Computed values

crystal  theory  remark  result
the reaction SiH3Cl* → SiH2Cl* + H* on Mo/Si-terminated tetragonal MoSi2(110)  rev-vdW-DF2  this method missed its lab check; it probably has a faster way to split  activation barrier from the adsorbed reactant 0.18 eV; energy of the transition state relative to the gas-phase reactant -1.43 eV
the reaction SiF3N(CH3)2* → SiF2N(CH3)2* + F* on Si-terminated PtSi(011) (axes b < a < c)  optB88-vdW//rev-vdW-DF2  the same calculation in rev-vdW-DF2 missed its lab check  activation barrier from the adsorbed reactant 0.49 eV; energy of the transition state relative to the gas-phase reactant -0.40 eV
reaction CH2NCH* → CH2N* + CH* on Ru/Si-terminated CsCl-type RuSi(110)  optB88-vdW//rev-vdW-DF2  the same calculation in rev-vdW-DF2 missed its lab check  activation barrier from the adsorbed reactant 1.03 eV
isomerization of the cyclic adsorbate cyclo[CCCH(O)CHCHCH]* to ring-opened CHCHCHCCCHO* on Ru(10-11)  optB88-vdW//rev-vdW-DF2  the same calculation in rev-vdW-DF2 missed its lab check  activation barrier from the adsorbed reactant 0.81 eV
loss of one H atom from adsorbed CHCHNH to the surface, forming CHCHN* and H*, on Si-terminated NiSi2(111)  rev-vdW-DF2  this method missed its lab check  activation barrier from the adsorbed reactant 1.18 eV
the reaction MoHCp2* → MoCp2* + H* on Mo(321)  rev-vdW-DF2  this method missed its lab check  activation barrier from the adsorbed reactant 0.05 eV
the reaction BN* → B* + N* on Si-terminated CoSi2(111)  RPBE//rev-vdW-DF2  the saddle has no imaginary mode on a rigid slab  activation barrier from the adsorbed reactant 1.73 eV
the reaction CCHCHCHC* → CCHCHCC* + H* on Cu(111)  optB88-vdW//rev-vdW-DF2  the same calculation in rev-vdW-DF2 missed its lab check; a much lower path may exist  activation barrier from the adsorbed reactant 1.84 eV
reaction SiC* → C* + Si* on Si-terminated Mo3Si(110)  RPBE//rev-vdW-DF2  -  activation barrier from the adsorbed reactant 0.85 eV
Mo(NH2)I2*-to-Mo(HI)(NH)I* conversion on Mo/N-terminated beta-Mo2N(001)  r²SCAN+rVV10//rev-vdW-DF2  the same calculation in rev-vdW-DF2 missed its lab check; the program warned about an electronic state; the barrier may be far too high, as the path may not begin at the reactant's lowest pose; only an estimate, as no saddle converged  activation barrier from the adsorbed reactant 3.00 eV
the reaction CH3NC(CH3)O* → CH3C(O)NCH2* + H* on Ir(111)  RPBE//rev-vdW-DF2  -  activation barrier from the adsorbed reactant 1.03 eV
BHOC(CH3)(CHC(CH3)(O))(a) → BOC(CH3)(CHC(CH3)(O))(a) + H(a) on rhodium(211)  rev-vdW-DF2  this method missed its lab check; a bond is so stretched that an adsorbate may be little more than its pieces  activation barrier from the adsorbed reactant 0.00 eV